Computed values

CsAlSiS4 in C2 by r2SCAN+rVV10 → volume 33.0 Å^3/atom